Calculated properties

When P diffusing interstitially in dinickel silicide (Ni$_2$Si) (space group Pnma) (P on the Si site with that atom kicked out in the ground state, along the fastest diffusion direction, [010], PH$_3$ and H$_2$ at 1 bar each, assuming a dilute solution and no compound formation) is calculated with PBEsol + harmonic transition-state theory on rescaled r2SCAN geometries and vibrations (remark: not checked against measurements; the lowest interstitial has a host atom off its site, which may take a high barrier to reach; in the undisturbed crystal it would dissolve less, bind to vacancies more strongly and perhaps move faster; the small cell strains the saddle, raising its energy; reaching this path from the most stable site may cost more), the log10 of the permeability in atoms/(m s) (100 °C) is -29.5, the log10 of the permeability in atoms/(m s) (400 °C) is -6.1 and the log10 of the permeability in atoms/(m s) (800 °C) is 4.9.